First-principles data

ordered Mg₀.₂₅Cd₀.₇₅S [P4̄3m] by DFT (PBEsol) (remark: without LO-TO splitting) → highest-frequency Γ mode without LO–TO splitting 330 cm^-1
Al2B3N5 [I-4m2], at 2.5 GPa by DFT (PBEsol) (remark: without LO-TO splitting) → highest-frequency Γ mode without LO–TO splitting 1128 cm^-1
As₂AuGe [C2/m], pressure: 10 GPa by PET-OMAD-S (machine-learned potential) (remark: without LO-TO splitting) → highest-frequency Γ mode without LO–TO splitting 224 cm^-1
NaIrSSe [R3m] by DFT (PBEsol) (remark: without LO-TO splitting) → highest-frequency Γ mode without LO–TO splitting 308 cm^-1
MgPb₄Se₂Te₃ [R3m] by MACE-MPA-0 (machine-learned potential) (remark: without LO-TO splitting) → highest-frequency Γ mode without LO–TO splitting 204 cm^-1
cubic perovskite BaO₃Si by rigid-ion Morse (force field) (remark: without LO-TO splitting) → highest-frequency Γ mode without LO–TO splitting 740 cm^-1
Ce2O2Te [P-3m1] by DFT (PBEsol) (remark: without LO-TO splitting) → highest-frequency Γ mode without LO–TO splitting 352 cm^-1
In₂PbRb₂Sn [P4mm], strained +5.4% in shear between [001] and [110] by DFT (PBEsol) (remark: without LO-TO splitting) → highest-frequency Γ mode without LO–TO splitting 135 cm^-1
Hf3As4 [I-43d] by DFT (PBEsol) (remark: without LO-TO splitting) → highest-frequency Γ mode without LO–TO splitting 220 cm^-1
PbPtS₂Se [C2/m], using the PtGeS₂Se cell parameters by r²SCAN+rVV10 (remark: doubtful: a control may not isolate what it is meant to, or may not be quite as described; without LO-TO splitting) → highest-frequency Γ mode without LO–TO splitting 382 cm^-1
In2Ga2SbAs3 [R3m] by DFT (PBEsol) (remark: without LO-TO splitting) → highest-frequency Γ mode without LO–TO splitting 251 cm^-1
O₂Y [C2/m] by DFT (PBEsol) (remark: without LO-TO splitting) → highest-frequency Γ mode without LO–TO splitting 887 cm^-1